DFT results

With DFT-r2SCAN, we obtain for the (11-22) face of hexagonal Hf₅Si₃N [P6₃/mcm] (outermost layer Si, subsurface 2 Hf) an azimuthally averaged tensile surface stress of 1.7 N/m.
With r²SCAN+rVV10, we obtain for the (010) face of orthorhombic BaZnGeSe₄ [Ama2] (outermost layer a half-occupied layer of Ba, subsurface Se) an azimuthally averaged tensile surface stress of 0.0 N/m.
Calculations on the (311) face of cubic K₂TeCl₆ (outermost layer Cl (out of KCl₃), subsurface KCl₂ (out of KCl₃) and Te) with r²SCAN+rVV10 yield an azimuthally averaged tensile surface stress of -0.2 N/m.
Calculations on the (001) face of tetragonal Ba₃IrO₇ [P4/mbm] (outermost layer a half-occupied layer of Ba₂O, subsurface 2 O) with DFT-r2SCAN yield an azimuthally averaged tensile surface stress of 0.1 N/m.
Calculations on the (10-11) face of trigonal Ti₂WO₆ [P-31m] (outermost layer O, subsurface O and Ti) with DFT-r2SCAN yield an azimuthally averaged tensile surface stress of 0.2 N/m.
Calculations on the (001) face of tetragonal InAlBi₂ [I-42d] (outermost layer a half-occupied layer of Bi, subsurface InAl) with r²SCAN+rVV10 yield an azimuthally averaged tensile surface stress of 0.7 N/m.
With DFT-r2SCAN, we obtain for the (001) surface of ZrS [P4/nmm] (ending in S over Zr) an azimuthally averaged tensile surface stress of 1.6 N/m.
Calculations on the (001) face of orthorhombic TiSe [Pnma] (outermost layer Se, subsurface Ti) with DFT-r2SCAN yield an azimuthally averaged tensile surface stress of -0.1 N/m.
Calculations on the (10-10) face of hexagonal ZrPtGa [P-62c] (outermost layer Zr, subsurface Zr and 2 Pt) with DFT-r2SCAN yield an azimuthally averaged tensile surface stress of 1.8 N/m.
Calculations on the (110) surface of VPt8 [I4/mmm] (ending in 3 Pt over VPt2) with DFT-r2SCAN yield an azimuthally averaged tensile surface stress of 2.3 N/m.
With DFT-r2SCAN, we obtain for the (0001) face of 4H-Ge (outermost layer Ge, subsurface Ge, pattern: 2 of 2 that end so) an azimuthally averaged tensile surface stress of -0.2 N/m.
Calculations on the (112) face of tetragonal TbAg₂Si₂ [I4/mmm] (outermost layer Si, subsurface TbAg₂) with DFT-r2SCAN yield an azimuthally averaged tensile surface stress of 1.5 N/m.